According to r²SCAN, an O atom (bonded to 2 In, 1 Ga and 1 Zn; 3.17 Å from the defect) at an O vacancy holding one H (charge -1; as H on metal; the missing O was bonded to 2 In and 1 Zn; nearest metals In at 2.0 Å, In at 2.1 Å, Zn at 2.4 Å, Ga at 2.8 Å and Ga at 2.9 Å) in amorphous InGaZnO4 (remark: not checked against measurements; a learned potential made the glass; metals trap two of the electrons, and in HSE06 such forms are almost never as stable as charge +1; without the cell's charged background, about 0.2 eV higher per unit of positive charge; with the core hole its sign may differ) has a ΔE$_B$(O 1s, initial state) with respect to the pristine-film O average of -0.41 eV and a change in the atom's initial-state O 1s binding energy on introducing the defect of -0.12 eV.
At the r²SCAN level, a freestanding [110]-oriented nanowire, 1.2 nm in diameter, of cubic AlRu (Pm$\bar{3}$m, #221) (36 atoms per unit cell, composition Al$_{18}$Ru$_{18}$, T = 300 K, transport along the wire axis) (remark: not checked against measurements; magnetic here, unlike the bulk, perhaps spuriously; functionals differ widely on its moments) shows a G$_{ball}$ (ΔE$_F$ = -0.2 eV) of 7.93 G₀, a G$_{ball}$ (ΔE$_F$ = -0.1 eV) of 6.74 G₀, a G$_{ball}$ (ΔE$_F$ = +0.1 eV) of 4.93 G₀ and a G$_{ball}$ (ΔE$_F$ = +0.2 eV) of 6.08 G₀.
At the harmonic transition-state theory on RPBE//rev-vdW-DF2 level, the reaction CH2CHCHC* → CHCHCHC* + H* on Ni(111) shows a 200 °C forward rate constant, log10(k/s⁻¹) of 6.3, a 300 °C forward rate constant, log10(k/s⁻¹) of 7.4, a 400 °C forward rate constant, log10(k/s⁻¹) of 8.3 and a log10 k$_b$ (s⁻¹ per site, unit coverages) at 300 °C of 8.0.
According to scalar-relativistic r2SCAN, an isolated pair of neutral F and Kr atoms (lowest electronic state found, positive if the Kr end is positive) has a dipole moment function μ(R) at R = 0.15 Å of 0.32 D, a dipole moment function μ(R) at R = 0.2 Å of 0.06 D, a dipole moment function μ(R) at R = 0.25 Å of -0.81 D, a dipole moment function μ(R) at R = 0.3 Å of -0.47 D, a dipole moment function μ(R) at R = 0.35 Å of 0.06 D and a dipole moment function μ(R) at R = 0.4 Å of 0.40 D.